Task: estimate the DD-r²SCANH result for Cr at the Mn position (CrMn) in KMnCO3F (P-6c2, #188) (1 in 6) (remark: not the ground state).
Answer: theoretical largest eigenvalue gap in the neighborhood of the Fermi level 6.340 eV, theoretical E_gap (HOMO-LUMO) 6.340 eV, total spin magnetic moment of the cell 29 μ_B and largest atomic spin magnetic moment 4.473 μ_B

Task: estimate the HSE result for Cd substituting for Ca in CaSc2O4 (Cmcm) (1 in 6).
Answer: theoretical largest eigenvalue gap in the neighborhood of the Fermi level 4.568 eV and theoretical E_gap (HOMO-LUMO) 4.568 eV

Task: estimate the HSEsol result for chalcopyrite magnesium germanium arsenide.
Answer: theoretical largest eigenvalue gap in the neighborhood of the Fermi level 1.419 eV and theoretical E_gap (HOMO-LUMO) 1.419 eV

Task: estimate the HSE result for a neutral Cd-on-Zn antisite (CdZn) (site 1 of 5) in Cd3Zn5Se8 (Pmm2, #25) (32-atom cell).
Answer: theoretical largest eigenvalue gap in the neighborhood of the Fermi level 1.907 eV and theoretical E_gap (HOMO-LUMO) 1.907 eV

Task: estimate the HSE result for a neutral In vacancy (site 3 of 3) in In3GaAl3P7 (Imm2) (28-atom cell).
Answer: theoretical largest eigenvalue gap in the neighborhood of the Fermi level 1.357 eV and theoretical E_gap (HOMO-LUMO) 0.000 eV

Task: estimate the HISS result for K2PtC6N6 (P-31m, #162).
Answer: theoretical largest eigenvalue gap in the neighborhood of the Fermi level 8.214 eV and theoretical E_gap (HOMO-LUMO) 8.214 eV

Q: What does HSE give for Pb3Hf2TiO9 (P3m1)?
A: The theoretical largest eigenvalue gap in the neighborhood of the Fermi level is 3.986 eV and the theoretical E_gap (HOMO-LUMO) is 3.986 eV.

Task: estimate the r²SCAN result for a neutral O interstitial in KAlC2O6 (R-3) (40-atom cell).
Answer: theoretical largest eigenvalue gap in the neighborhood of the Fermi level 5.110 eV and theoretical E_gap (HOMO-LUMO) 5.110 eV

Task: estimate the HSE result for a neutral missing Y atom (VY) (site 1 of 2) in Y2Sc3InN6 (Pm, #6) (24-atom cell) (remark: doubtful: the moment doesn't fit the electron count, so bands are partly filled on this k-mesh).
Answer: theoretical largest eigenvalue gap in the neighborhood of the Fermi level 1.080 eV, theoretical E_gap (HOMO-LUMO) 0.000 eV, total spin magnetic moment of the cell 1.5 μ_B and largest atomic spin magnetic moment 0.449 μ_B

Task: estimate the HSE result for Ge substituting for Mn in YMn3Al4O12 (Im-3) (1 in 6) (remark: not the ground state; doubtful).
Answer: theoretical largest eigenvalue gap in the neighborhood of the Fermi level 1.813 eV

Task: estimate the r²SCAN result for a neutral Ge-on-Ca antisite (GeCa) in BaCaGeS4 (P2_1/m, #11) (56-atom cell).
Answer: theoretical largest eigenvalue gap in the neighborhood of the Fermi level 2.718 eV and theoretical E_gap (HOMO-LUMO) 2.718 eV

Q: What does HSE give for Te at the Br position (TeBr) in potassium tetrabromoplatinate(II) (P4/mmm, #123) (1 in 16)?
A: The theoretical largest eigenvalue gap in the neighborhood of the Fermi level is 1.157 eV, the theoretical E_gap (HOMO-LUMO) is 1.157 eV and the total spin magnetic moment of the cell is 1 μ_B.